Calculated properties

Q: What does optB88-vdW give for tetragonal Hf8Ir2AgAu in I4/mmm?
A: The density of states within about 0.4 eV of the Fermi level is 0.595 states/eV per atom.

Q: What does LDA give for orthorhombic ZrWN in Imma?
A: The density of states within about 0.2 eV of the Fermi level is 0.423 states/eV per atom.

Q: What does r2SCAN+rVV10 give for orthorhombic NbAu5 in Cmmm (remark: doubtful: the average over energy may be far from the value at the Fermi level itself, and can even change the other way)?
A: The density of states within about 0.2 eV of the Fermi level is 0.785 states/eV per atom.

Task: estimate the PBEsol result for SnSe2 in I-42d (-3% uniaxial strain along [110]) (remark: doubtful: it relaxed to a cell whose proportions differ from the given one's by over 8%).
Answer: lowest optical phonon at the zone centre (negative if imaginary) 24.64 cm⁻¹